Calculated properties

compound	space group	case	method	remark	result
LaCoRhPt3	#74	-	HSE06	not the ground state	mean atomic volume 18.0 Å^3/atom
Sc2RuZn4	#129	Ga-on-Zn substitution (Ga_Zn), 1 out of 16	r²SCAN+rVV10	-	electronic density of states near the Fermi level (within about 0.4 eV) 0.288 states/eV per atom
Sc2BiO	#129	-	LDA	doubtful: it includes the strain energy of another functional's geometry	formation enthalpy -2.08 eV per atom
NpH3	#164	La-on-Np substitution (La_Np), 1 out of 12	LDA	doubtful: it includes the strain energy of another functional's geometry	ΔE_sub -1.73 eV
Y6Ga6Se2S	C2/m	-	LDA	-	calculated bandgap energy 0.00 eV
ZrTeSe4	#10	Hf-on-Zr substitution (Hf_Zr), 1 out of 4	HSE06+D3(BJ)	-	calculated width of the largest electronic gap close to EF 1.173 eV; calculated energy of the lowest unoccupied state relative to the highest occupied state 1.173 eV
(110)-oriented Y4HfN5 surface	#87	21.3 Å thick	r²SCAN+SOC	-	calculated bandgap energy 0.00 eV
Y2Ni2Cu3	C2/m	(100) surface, 8.8 Å film	LDA	-	electron work function 3.34 eV
SnSi11	#21	neutral Sn monovacancy (V_Sn), supercell size: 48 atoms, chemical potential limit: Si-rich	r2SCAN	-	formation energy E_f 4.14 eV
(110)-oriented Ca3Zn2Si4 surface	#12	7.7 Å thick	HSE06	-	calculated bandgap energy 0.00 eV
CaTlBr3	-	sheet	r²SCAN+D4	-	conduction band minimum below the vacuum level 2.43 eV
Mg3Au2Ag2	R-3m	-	r2SCAN	-	lattice constant a 4.604 Å; cell parameter along the c axis 20.27 Å; mass density 9.140 g/cm3; avg. NN distance rNN 2.800 Å; minimum interatomic distance 2.775 Å
LaPd2Al2	#129	neutral La-on-Al antisite (La_Al) (4-fold site), 30-atom simulation cell	HSEsol	-	electronic density of states near the Fermi level (within about 0.4 eV) 0.559 states/eV per atom
NiRe2O8	#164	sheet, 1 ML	HISS	-	conduction band minimum below the vacuum level 4.27 eV
kagome-staircase Ni3V2O8	-	-	PBEsol	doubtful: it includes the strain energy of another functional's geometry	formation enthalpy -1.64 eV per atom
HfTa4VC4	#166	neutral Ta monovacancy (v_Ta) (site 1 of 2), 40-atom supercell, referenced to the pure elements	r²SCAN+D3(BJ)-ATM+SOC	doubtful: it includes the strain energy of another functional's geometry	formation energy E_f 5.92 eV